Simulation summary

According to HISS, the V_C-H complex near the interface of SiO2 on polar 4H-SiC faces (depth 3.8 Å in the 4H-SiC, SiO2 on Si-face (0001), interface 1) (remark: one site in one model; a metastable level in HSE06; the same calculation in HSE06 missed its lab check) has a defect level (+3/+2) above EV of 4H-SiC of 0.96 eV and a defect level (+2/+1) above EV of 4H-SiC of 0.92 eV.